DFT results

PBEsol ΔSCF on r2SCAN geometries run on 2H-WSe2, substitutional Ta on the W site, 2H polytype, at the measured lattice, charge -1, atom: W with 6 Se at 2.52 to 2.53 Å, 3.3 Å from the defect (remark: such values missed their lab check, which had only other elements) finished: ΔBE(W 4f) vs. defect-free bulk = -0.43 eV